| formula | symmetry | theory | remark | calculated band gap [eV] |
|---|---|---|---|---|
| Np3AmO8 | R-3m | HSE06 hybrid DFT | - | 0.00 |
| ordered ZrSn0.5Si0.5Te | P-4m2 | r2SCAN meta-GGA | - | 0.00 |
| Au6SnGe2 | C2/m | HSE06 hybrid DFT | - | 0.00 |
| Ag4MgO6 | R-3m | HSE06 hybrid DFT | - | 1.03 |
| Mn5Rh | Amm2 | r2SCAN meta-GGA | - | 0.00 |
| Sr2RhPd3Sb4 | P-4m2 | r2SCAN meta-GGA | - | 0.00 |
| Fe(BF4)2 | C2/m | HSE06 hybrid DFT | - | 4.38 |
| NaInPo2 | I4/mcm | HSE06 hybrid DFT | - | 0.78 |
| Cs2Sr(CO3)2 | R-3m | HSE06 hybrid DFT | - | 6.13 |
| Rb3AlBi2 | Ibam | HSE06 hybrid DFT | - | 0.60 |
| Ba4Ge2O | P21/m | HSE06 hybrid DFT | - | 0.00 |
| Rb2CeTeO6 | Fm-3m | HSE06 hybrid DFT | - | 3.11 |
| Tl3Sn2TaS6 | C2/m | HSE06 hybrid DFT | - | 0.87 |
| RaCeO3 | Imma | HSE06 hybrid DFT | - | 4.09 |
| Y2Rh5Zn2Ga | P4/mbm | r2SCAN meta-GGA | - | 0.00 |
| Ta2MoS6 | C2/m | HSE06 hybrid DFT | - | 0.00 |
| C18H10Cl2N4O4 | P-1 | HSE06 hybrid DFT | - | 4.00 |
| Na3Y2AcS6 | C2/m | r2SCAN meta-GGA | - | 2.90 |
| BaAuF6 | C2/m | HSE06 hybrid DFT | - | 2.62 |
| Sr2GdWO6 | C2/m | HSE06 hybrid DFT | - | 1.18 |
| MgZn6Ga6 | Immm | r2SCAN meta-GGA | - | 0.00 |
| AgBiO(SeO4) | C2/c | HSE06 hybrid DFT | - | 1.74 |
| KFe(NO3)(PO4) | P-1 | HSE06 hybrid DFT | - | 3.95 |
| NiFeF4 | Pnc2 | r²SCAN+U | - | 2.93 |
| KCuCoBr5 | C2/c | HSE06 hybrid DFT | - | 1.94 |
| CaMn2PN | Cmcm | HSE06 hybrid DFT | - | 1.21 |
| Sr2Pd6ZnB | R-3m | r2SCAN meta-GGA | - | 0.00 |
| HgIn2Ga2Cl6 | P-1 | r²SCAN+rVV10 | - | 2.45 |
| DyCrTeO6 | P-31c | HSE06 hybrid DFT | 4f levels left out | 4.48 |
| Li2CeYSe4 | P2/m | HSE06 hybrid DFT | - | 2.38 |
| CaCoIrGe2 | I-4m2 | HSE06 hybrid DFT | - | 0.00 |
| Ni2(SeO3)(SeO4) | Cm | HSE06 hybrid DFT | - | 4.92 |